Q: What does r²SCAN give for Fe on Ga's site next to interstitial N in wurtzite GaN (space group P63mc) (in its lowest form at each charge) (remark: not checked against measurements)?
A: The relaxation volume of the defect with charge +1, electron chemical potential at the VBM is 11.3 Å^3, the relaxation volume (charge state +1, electron reservoir at the CBM) is 17.0 Å^3, the linear strain dependence of the formation energy under in-plane biaxial tension on (001), defect charge +1, Fermi level pinned at the valence band edge is -287 meV/%, the dE_f/dε for uniaxial stress ∥ [100] (ε > 0 in tension, q = +1, E$_{F}$ = E$_{VBM}$, min. over orientations) is -126 meV/% and the max ∂E$_{form}$/∂ε for [100] uniaxial stress, tension positive, maximum taken over orientations, charge state q = +1, ε$_{F}$ = VBM is -39 meV/%.

Task: estimate the HSE06 result for Hf on Al's site next to N on O's site in alpha-Al2O3 (space group R-3c) (in its lowest form at each charge) (remark: not checked against measurements).
Answer: relaxation volume of the defect with charge +1, electron chemical potential at the VBM 12.3 Å^3 and relaxation volume (charge state +1, electron reservoir at the CBM) 20.5 Å^3

Q: What does DD-r²SCAN give for a S-for-N substitution paired with a S-for-N substitution in aluminum nitride (most stable configuration of each charge state) (remark: not checked against measurements)?
A: The relaxation volume of the defect with charge 0 is 28.1 Å^3, the slope of the defect formation energy versus biaxial strain in the (001) plane (tensile positive) for charge state 0 is -481 meV/%, the strain sensitivity of the defect formation energy under [100] uniaxial tensile stress, signed minimum over orientations (q = 0) is -210 meV/% and the dE_f/dε for uniaxial stress ∥ [100] (ε > 0 in tension, q = 0, max. over orientations) is -139 meV/%.

Q: What does DD-r²SCAN give for a vanadium-for-Si substitution in 4H-silicon carbide (space group #186) (most stable configuration of each charge state) (remark: not checked against measurements)?
A: The relaxation volume of the defect with charge 0 is 3.8 Å^3, the slope of the defect formation energy versus biaxial strain in the (001) plane (tensile positive) for charge state 0 is -126 meV/%, the strain sensitivity of the defect formation energy under [100] uniaxial tensile stress, signed minimum over orientations (q = 0) is -57 meV/% and the dE_f/dε for uniaxial stress ∥ [100] (ε > 0 in tension, q = 0, max. over orientations) is -37 meV/%.

Q: What does HSE06 give for a Nb-for-Hf substitution in monoclinic hafnia (space group #14) (most stable configuration of each charge state) (remark: not checked against measurements)?
A: The relaxation volume of the defect with charge 0 is -1.5 Å^3.